YTi3O6 (space group R3) by optB88-vdW (remark: doubtful: it includes the strain energy of another functional's geometry) => energy of mixing from Y2O3 and Ti2O3 in the R-3c structure 75.92 meV/atom